We ran HSE06@PBE on a nanosheet of AsN (space group #36) (1 layer) and found that its electron affinity is 2.9 eV.

When the (100) face of t-ZrO2 (7.2 Å film) is calculated with HSE06@PBE, the electron affinity is 1.7 eV. In experiments on ZrO2 (phase not stated), the electron affinity is 2.4 eV.